According to ωB97X-D3(BJ), the gas-phase protolysis PtH(MeCp)(CH3)2 + H2 → PtH2(MeCp)(CH3) + CH4 has an entropy of reaction at 298 K and 1 bar of 13.9 J/(mol K) and a vibrational zero-point term in Δ_rH of 15.6 kJ mol⁻¹.
According to optB86b-vdW on r2SCAN geometries, an Os dopant on an Al site in Al3Ni2 (P-3m1, #164) (lowest-energy inequivalent site) (remark: not checked against measurements) has a dissolution energy of Os with elemental bulk Os and Al as reference states of 2.38 eV.
According to r2SCAN meta-GGA, a Ta dopant on a Hf site next to a H interstitial defect in ferroelectric orthorhombic hafnium oxide (lowest-energy configuration for each charge state) (remark: the pair may not be bound; not checked against measurements) has a (2+/0) transition level above the valence band of 2.95 eV, a shift per unit pressure of the (+2/0) defect level measured from the valence band edge, E_T − E_V of 1 meV/GPa and a pressure coefficient of the depth of the (+2/0) charge transition level below the conduction band edge of 10 meV/GPa.
According to r2SCAN with HSE06 band edges, a Cu dopant on an Y site in YAG (YAG) (remark: such peaks were too low in GaN; this method missed its lab check on levels) has a peak emission energy E_em for hole capture at charge -2 (if radiative) of 2.93 eV.
According to r2SCAN with a full core hole, an O atom (of a hydroxyl; neighbours Zn at 2.01 Å (which has 4 O), Zn at 2.03 Å (4 O), In at 2.19 Å (6 O); H at 1.004 Å; 1.0 Å from the defect) at interstitial H (charge +1; as a hydroxyl; nearest metals Zn at 2.4 Å, Zn at 2.4 Å, In at 2.6 Å, Zn at 2.7 Å and In at 2.9 Å) in a-InGaZnO4 (cooling rate 3 K/ps) (remark: such values missed their lab check; a learned potential made the glass) has a shift in the O K-edge absorption threshold with respect to the same atom without the defect of 1.46 eV and a ΔE_centroid (O K-edge XAS, relative to the same atom without the defect) of 0.88 eV.
At the r2SCAN+rVV10 level, the reaction CH3* → CH3(g) (desorption of a radical) at a surface In atom at the trench's edge on β2(2×4) InAs (001) slab with an otherwise bare surface (with a bare neighbouring As atom, 2.96 nm² surface cell) (remark: not checked against measurements) shows a desorption energy of 1.26 eV.
According to r2SCAN+rVV10, one F atom on a free-standing trigonal-prismatic (1H) MoS2 monolayer with one missing S in each face at the closest possible spacing (remark: r2SCAN+rVV10 missed the one such barrier measured; bonds of the sheet break open; only between two bound sites, not for getting free; leaving the opening costs more) has an energy barrier for passing through the sheet from the landing site of 2.12 eV.
At the rev-vdW-DF2 level, W(CO)3 adsorbed on the W (110) facet shows a Bader charge on the adsorbate (net) of -2.75 e, a ΔWF on adsorption, 1.14 nm² per adsorbate of 0.08 eV and a harmonic ν_max of the adsorbate of 1287 cm⁻¹.
According to r2SCAN+rVV10, 2% biaxially compressed free-standing ML 2H-WSe2 containing one Ti_W defect has a stable charge state at midgap Fermi level of -1 e.
According to binary-encounter-Bethe (BEB) theory on G0W0 levels//ωB97X-D3(BJ), gaseous ScCl2(SH) (name: dichloro(sulfanyl)scandium) (remark: not checked against measurements) has a total cross section for ionization by electron impact at 100 eV of 13.8 Å², a total cross section for ionization by electron impact at 200 eV of 10.6 Å², a total cross section for ionization by electron impact at 500 eV of 6.04 Å² and a total cross section for ionization by electron impact at 1000 eV of 3.62 Å².
At the HSE06 on r2SCAN geometries (VASP) level, N on C's site at the intrinsic stacking fault on (111) in C (Fd-3m) (charge +1) (remark: not checked against measurements) shows a segregation energy at the site closest to the fault plane (negative = bound) of 0.027 eV and an E_seg at the most stable site near the fault, negative for binding of 0.008 eV.
According to r2SCAN meta-GGA, Ir self-diffusion along the Σ11 (113)[1-10] symmetric tilt grain boundary in fcc Ir (remark: this method missed its lab check) has a total activation energy for diffusion along [1-10] of 2.58 eV, a total activation energy for diffusion along [33-2] of 3.81 eV and an activation energy difference relative to bulk diffusion, along the easiest direction of -1.75 eV.
At the r2SCAN with semicore states level, a Zn atom (bonded to 4 O at 1.89 to 2.09 Å) in amorphous phase of In-Ga-Zn-O with 1:1:2 cation stoichiometry (undefected host, quenched structure no. 7) (remark: such values missed their lab check; a learned potential made the glass) shows a ⁶⁷Zn NMR quadrupolar coupling parameter C_Q of 30.7 MHz.
At the harmonic transition-state theory on r2SCAN+rVV10//rev-vdW-DF2 level, the decomposition of SiH2Cl2* to SiH2Cl* + Cl* over silicon-terminated NbSi2(10-12) with preadsorbed niobium (16.9 atoms/nm²) (surface cell area 1.53 nm²) (remark: the same calculation in rev-vdW-DF2 missed its lab check on clean surfaces' barriers; the surface itself rearranges; an adsorbed state may be short-lived; it may split as it lands; the layer has a lower arrangement that the search missed; the layer is metastable; further bonds break past the saddle) shows a log10 of the forward rate constant in s⁻¹ at 200 °C of 12.4, a log10 of the forward rate constant in s⁻¹ at 300 °C of 12.4 and a log10 of the forward rate constant in s⁻¹ at 400 °C of 12.4.
At the G0W0@ωB97X-D3(BJ)//ωB97X-D3(BJ) level, gaseous In(O2CH) (name: (formato)indium) (remark: not checked against measurements) shows a binding energy of occupied level 2, counted from the highest, with levels of like energy grouped of 11.0 eV, a binding energy of occupied level 3, counted from the highest, with levels of like energy grouped of 12.9 eV, a binding energy of occupied level 4, counted from the highest, with levels of like energy grouped of 14.9 eV, a binding energy of occupied level 5, counted from the highest, with levels of like energy grouped of 15.6 eV, a binding energy of occupied level 6, counted from the highest, with levels of like energy grouped of 16.5 eV and a binding energy of occupied level 7, counted from the highest, with levels of like energy grouped of 19.8 eV.
At the r2SCAN ΔSCF level, an O atom (of a hydroxyl; neighbours Zn at 1.98 Å (which has 4 O), Zn at 2.12 Å (5 O), In at 2.21 Å (6 O); H at 1.026 Å; 1.03 Å from the defect) at interstitial H (charge +1; as a hydroxyl; nearest metals Zn at 2.5 Å, Zn at 2.5 Å, In at 2.7 Å, In at 2.7 Å and In at 2.8 Å) in amorphous In-Zn oxide (In:Zn = 5:1) (remark: a learned potential made the glass; without the cell's charged background, about 0.2 eV higher per unit of positive charge) shows an O 1s core-level binding energy shift relative to the O average in the defect-free film of 1.17 eV.
At the r2SCAN meta-GGA level, a Zn atom (bonded to 6 O; 3.74 Å from the defect) at an O vacancy with one H 2.3 Å away (charge -1; as H on metal; the missing O was bonded to 1 In and 3 Zn; the metals nearest to the vacant site are In at 1.9 Å, Zn at 2.0 Å, Zn at 2.2 Å, Zn at 2.2 Å and In at 3.0 Å) in indium zinc oxide (amorphous, 1 In per 1 Zn) (remark: not checked against measurements; a learned potential made the glass; it may ionize in a larger cell; metals trap two of the electrons, and in HSE06 such forms are almost never as stable as charge +1; without the cell's charged background, about 0.2 eV higher per unit of positive charge; with the core hole its sign may differ) shows a Zn 1s binding energy shift without final-state effects, relative to the Zn average in the defect-free film of -0.42 eV and an initial-state ΔBE(Zn 1s) vs. the same atom without the defect of 0.07 eV.
At the r2SCAN+rVV10 level, a C atom (in C5H5; bonded to H and 2 C; C-C 1.36 to 1.47 Å; one of 2 alike) of the adsorbed product of the step MgCp2 → Mg(C5H5)* + C5H5* on pristine p(2×2)-reconstructed Si(100) with buckled dimers (coverage 0.85 × 10¹⁴ cm⁻²) (remark: the product may have lower forms) shows an internuclear distance of the carbon-hydrogen bond of 1.08 Å and a Δz above the uppermost heavy atom of the adsorbate-free surface of 1.1 Å.
According to detailed balance with unit sticking on optB88-vdW//rev-vdW-DF2, Al(Me-amd)(C2H5)2 on the Al/Ir-terminated IrAl(110) surface (Me-amd: N,N'-dimethylacetamidinate) (remark: the same calculation in rev-vdW-DF2 missed its lab check on binding energies) has a log10 of the desorption rate constant in s⁻¹ at 200 °C of -0.3.
According to RPBE on rescaled rev-vdW-DF2 geometries, inward diffusion of B at the Rh(100) surface (1.7 B atoms/nm², from its most stable site up to 2.15 Å deep to that 2.15 to 4.3 Å deep) (remark: not checked against measurements) has an overall activation energy (no ZPE) of 1.79 eV.
According to r2SCAN meta-GGA, silicon carbide (P63mc, #186) (wurtzite-type, stretched along [10-10] with transverse and shear stresses relaxed to zero) has a length of the most stretched Si–C bond at 12.5% tensile strain of 2.072 Å, a length of the most stretched Si–C bond at 15% tensile strain of 2.132 Å, a length of the most stretched Si–C bond at 17.5% tensile strain of 2.210 Å and a length of the most stretched Si–C bond at 20% tensile strain of 2.302 Å.
At the r2SCAN+rVV10 level, the reaction In(CH3)2* → InCH3* + CH3* (decomposition of an adsorbed fragment; the group's CH3 moves to a surface In atom that is three or more bonds from its site, and its In atom bonds to a surface N atom that is two bonds from its site) at two bonded surface atoms (In-H and N-In(CH3)2) on otherwise uncovered (10-10) surface of InN (1.61 nm² surface cell) (remark: the surface rearranged as it relaxed) shows a Bader net atomic charge on the reacting N atom, transition state of -1.57 e and a Bader net atomic charge on the reacting C atom, transition state of -0.53 e.
At the optB88-vdW on rev-vdW-DF2 geometries level, an ordered monolayer of the alcohol C10H5F17O (R-OH → RO* + ½ H2, R = 1H,1H,2H,2H-perfluorodecyl) on bare Pt(111) substrate (surface density 3 molecules per nm², 1 in each cell) (remark: this kind of calculation missed its lab check; such changes were mostly too negative; noisy by about 0.05 eV) shows a change in work function after coating (Δφ) of -0.29 eV.
According to DD-r2SCAN, an As dopant on a Si site next to a Zr dopant on a Si site in α-quartz silica (total magnetic moment 0 μB for q = +1 and 1 μB for q = 0) (remark: one charge is never the lowest (negative U); such values missed their lab check) has an E_em for electron capture at q = +1 (vertical, if radiative) of 1.33 eV, a vertical optical transition energy for electron ionization at q = 0 of 7.87 eV, a vertical emission energy for radiative capture of a hole by the defect in charge state 0 of 2.71 eV and a vertical optical ionization energy, hole to the valence band, initial charge state +1 of 9.26 eV.